Simulation summary

(101) surface of α-cristobalite SiO2 with 4.9 Q³ silanols/nm², band of the Si-O stretch of O bonded to Hf and Si (one mode per cell) at the reacting site after the step O-H* + HfCp(NMe2)3 → O-Hf(NMe2)3* + CpH, cell area 1.6 nm²
functional: r²SCAN+rVV10
remark: such values missed their lab check in r2SCAN+rVV10; the product may have lower forms
ν̃_harm: 1074 cm^-1
ν̃_harm with H replaced by ²H: 1066 cm^-1

transition state of the gas-phase ligand exchange Co(EtCp)2 + AlH3 → CoH(EtCp) + AlH2(EtCp), doublet PES, step 2 of 2
functional: ωB97X-D3(BJ)
interatomic distance R(Co-C) for the bond cleaved during the reaction: 2.36 angstrom
Mayer bond order of the Co–C bond broken in the reaction: 0.57
interatomic distance R(Al-H) for the bond cleaved during the reaction: 1.74 angstrom
Mayer bond order of the Al–H bond broken in the reaction: 0.52
Co–H distance (bond formed in the reaction): 1.59 angstrom
Co-H MBO (bond formed on reaction): 0.47

amorphous In-Zn oxide (In:Zn = 1:2), O atom (bonded to 3 In and 1 Zn at 1.94 to 2.47 Å), defect-free, quenched sample 7
functional: r2SCAN
remark: such values missed their lab check; a learned potential made the glass
oxygen-17 quadrupolar coupling C_Q: 2.83 MHz
quadrupolar asymmetry: 0.19

ordered In0.5Al0.5P in P-4m2, substitutional Pt impurity at the Al site (PtAl)
functional: HSE06
nearest-neighbor Pt-P distance (charge state +1): 2.31 angstrom
magnitude of the Pt displacement from its lattice site for defect charge +1: 0.24 angstrom
nearest-neighbor Pt-P distance (charge state 0): 2.33 angstrom
magnitude of the Pt displacement from its lattice site for defect charge 0: 0.20 angstrom
nearest-neighbor Pt-P distance (charge state -1): 2.36 angstrom
magnitude of the Pt displacement from its lattice site for defect charge -1: 0.01 angstrom

Os-Al compound OsAl in Pm-3m, Pd diffusing by the vacancy mechanism, substitutional on the Os site, paired with V_Os
functional: optB86b-vdW on r²SCAN geometries
remark: not checked against measurements; an upper bound; activation energies built on it missed their lab check
3D migration barrier: 2.95 eV
peak energy of the highest impurity–vacancy exchange step, measured from the most strongly bound impurity–vacancy pair: 2.10 eV

monoclinic P21/c Hf0.5Zr0.5O2 with 3.12% Sr substitution on the cation sublattice and, on the O sublattice, 1.56% charge-compensating plus 1.56% uncompensated vacancies, zero stress, one Zr16Hf15SrO62 special quasirandom structure (SQS)
functional: r²SCAN+rVV10
mean Bader net atomic charge on strontium: 1.53 e
mean Bader net atomic charge on hafnium: 2.68 e
mean Bader net atomic charge on zirconium: 2.64 e
mean Bader net atomic charge on oxygen: -1.35 e

amorphous ternary oxide containing indium and gallium in a mole ratio of 1 to 2, O atom (bonded to 3 Ga; 2.96 Å from the defect) at interstitial H (charge -1; as a hydroxyl; nearest metals Ga at 2.4 Å, In at 2.8 Å, Ga at 2.9 Å, Ga at 3.1 Å and Ga at 3.4 Å)
functional: LAK on r²SCAN geometries
remark: such values missed their lab check; a learned potential made the glass; metals trap two of the electrons, and in HSE06 such forms are almost never as stable as charge +1
oxygen-17 quadrupolar coupling C_Q: 5.53 MHz

molybdenite (MoS2) in P63/mmc, H-vacancy pair (H_i–V_Mo), 2H polytype, at the measured lattice, charge -3, atom: S with 1 H at 1.36 Å and 2 Mo at 2.43 Å, 1.4 Å from the defect
functional: r²SCAN ΔSCF
remark: such values missed their lab check, which had only other elements
core-hole screening component of the sulfur 2p XPS chemical shift vs. the defect-free crystal: 0.31 eV

water attack on Si(OH)3-OH with Si–O bond rupture under aqueous conditions, microsolvated with 1 extra H2O, in neat H2O, associative (via adduct)
functional: DLPNO-CCSD(T)/CBS//B3LYP-D4 plus ωB97M-V/SMD solvation
remark: this method missed its lab check
Δ‡G at 25 °C (greatest increase from the reactants or any preceding local minimum): 115.0 kJ mol⁻¹
log10(k_Eyring/s⁻¹) per bond at 25 °C in pure water: -7.4

h-BN in P63/mmc, Al on B's site next to B on N's site, at the measured lattice, charge -1, spin 1/2, about Cs symmetry
functional: HSE06
net spin magnetization summed over all Al sites: 0.12 electrons
net spin magnetization summed over all B sites: 0.69 electrons
net spin magnetization summed over all N sites: 0.19 electrons

reaction Ni(tmeda)Cl2* → Ni(tmeda)Cl* + Cl* on Ni/Si-terminated NiSi(111) precovered with 2.6 Si per nm², 1.54 nm² cell, tmeda: tetramethylethylenediamine
functional: harmonic transition-state theory on RPBE//rev-vdW-DF2
remark: an adsorbed state may be short-lived; the surface itself rearranges; may be too fast, as any rise to the separated fragments isn't counted; may be bound too weakly, as this method favours another spin; further bonds break past the saddle
log₁₀ of the forward rate constant kf (s⁻¹) at 200 °C: 8.5
log₁₀ of the forward rate constant kf (s⁻¹) at 300 °C: 9.2
log₁₀ of the forward rate constant kf (s⁻¹) at 400 °C: 9.6

a-In–Ga–Zn–O with cation ratio In:Ga:Zn = 1:4:1, O atom (bonded to 2 Ga and 1 Zn; 3.15 Å from the defect) at an O vacancy with one H 2.5 Å away (charge +1; as H on metal; the missing O was bonded to 3 Ga; the metals nearest to the vacant site are Ga at 1.8 Å, Ga at 2.2 Å, Ga at 2.3 Å, Zn at 2.8 Å and Ga at 3.1 Å)
functional: LAK on r²SCAN geometries
remark: such values missed their lab check; a learned potential made the glass
oxygen-17 quadrupolar coupling C_Q: 4.65 MHz

SrF2(111), top Sr atom (originally bonded to 7 F) carrying 1 HCOO (the surface has 1 F fewer), 1.29 nm² surface cell
functional: r²SCAN+rVV10
Bader partial charge on the strontium atom: 1.71 e
total ligand charge by Bader partitioning: -0.86 e
Sr atom outward displacement: 0.06 angstrom
shortest strontium–surface bond length: 2.46 angstrom
number of remaining Sr–surface bonds: 6

the gas-phase dissociative ionization e⁻ + Htriaz → triaz⁺ + H + 2 e⁻, parent molecule: 1,3-diisopropyltriazene, triaz: the neutral radical of the 1,3-diisopropyltriazenido ligand
functional: CCSD(T)//ωB97X-D3(BJ)
thermochemical onset at 0 K: 10.39 eV

the gas-phase dissociative electron attachment e⁻ + WO2(NEt2)2 → WO(NEt2)2⁻ + O
functional: PBE0-D3(BJ)//ωB97X-D3(BJ)
remark: not checked against measurements
thermochemical onset at 0 K: 6.87 eV

gaseous Ti(SH)2, name: bis(sulfanyl)titanium
functional: G0W0@ωB97X-D3(BJ)//ωB97X-D3(BJ)
remark: not checked against measurements
IE of occupied level 1, numbered from the top with degenerate levels merged: 7.9 eV
IE of occupied level 2, numbered from the top with degenerate levels merged: 8.8 eV
IE of occupied level 3, numbered from the top with degenerate levels merged: 9.7 eV
IE of occupied level 4, numbered from the top with degenerate levels merged: 9.9 eV
IE of occupied level 5, numbered from the top with degenerate levels merged: 10.1 eV
IE of occupied level 6, numbered from the top with degenerate levels merged: 11.0 eV